First-principles data

HSE06 on r2SCAN geometries predicts that an H atom (of a hydroxyl; nearest O at 0.972 and 2.38 Å; its O has In at 2.19 Å (which has 6 O), In at 2.39 Å (6 O), In at 2.42 Å (6 O)) at interstitial H (charge -1; as a hydroxyl; nearest metals In at 2.5 Å, In at 2.6 Å, In at 2.7 Å, In at 2.7 Å and In at 3.0 Å) in a-In–Ga–Zn–O with cation ratio In:Ga:Zn = 10:1:1 (remark: such values missed their lab check, which had only other elements; a learned potential made the glass; it may ionize in a larger cell; metals trap two of the electrons, and in HSE06 such forms are almost never as stable as charge +1; includes a lasting rearrangement of the glass) has a ²H NMR quadrupolar coupling parameter C_Q of 0.285 MHz and a ηQ of 0.05. PBEsol + Kubo-Greenwood gives a random distribution of Ir on the Ru sublattice of Ru in P63/mmc (25.0 defects per 100 lattice sites, static lattice, directionally averaged) (remark: the extrapolation to zero broadening is over 20% unsure; spin-orbit coupling, which is left out, would probably raise it) a residual (zero-temperature) resistivity of 3.8 uOhm cm and a specific residual resistivity of the defects ρ0/c of 0.15 μΩ cm per % of sites. r2SCAN on HSE06 geometries gives the P_Si–Zr_Si pair in α-quartz SiO2 (charge 0, spin 1/2, about C1 symmetry, nucleus: Zr with 5 O at 1.92 to 2.76 Å, part of the defect, 3.15 Å from the atom with the most spin) (remark: this charge is never the stable one; the isotropic part is numerically unsure by about 3 MHz; the isotropic part lacks core polarization; in a test radical the isotropic part was over 25% off the all-electron value) an isotropic ⁹¹Zr HFCC of -2.41 MHz. HSE06 on r2SCAN geometries gives a Ga atom (bonded to 4 O; 3.21 Å from the defect) at an O vacancy holding one H (charge +1; as H on metal; the missing O was bonded to 3 In; nearest metals In at 2.1 Å, In at 2.2 Å, In at 2.6 Å, Ga at 2.7 Å and Ga at 3.2 Å) in a-In–Ga–Zn–O with cation ratio In:Ga:Zn = 2:1:3 (remark: such values missed their lab check; a learned potential made the glass) a ⁷¹Ga C_Q of -23.1 MHz.